DFT results

DFT (PBEsol) gives a titanium atom occupying a boron lattice site in zinc-blende boron arsenide (-1 charge state with 2 unpaired electrons, Ti displaced to an interstitial-like position next to a vacancy) (remark: from a small supercell, whose images affect the defect strongly; sensitive to a small gap between the defect's levels) an on-site force constant of Ti (softest direction) of 19.2 eV/Å², an on-site force constant of Ti (intermediate direction) of 22.0 eV/Å² and an on-site force constant of Ti (stiffest direction) of 22.0 eV/Å².